HSE06+D3 predicts that a freestanding sheet of tetragonal bismuth oxide bromide (2-layer-thick film) has a computed direct band gap of 3.759 eV. In experiments on bulk BiOBr (P4/nmm), the smallest direct gap is 3.0 eV (293 K, optical absorption).
HISS predicts that CdLi2SiS4 in I-4, #82 has a computed direct band gap of 5.021 eV. When CdLi2SiS4 (orthorhombic, Pmn21) is measured, the band gap is 3.76 eV.
DFT-HSE06 predicts that a (11-20)-oriented film of radium oxide (t ≈ 12 Å, outermost Ra atoms replaced with Sr) has a computed direct band gap of 2.542 eV.
DFT-PBEsol predicts that the (101) surface plane of SrB2C2 in I4/mcm, #140 (8.9 Å thick) has a computed direct band gap of 0.333 eV.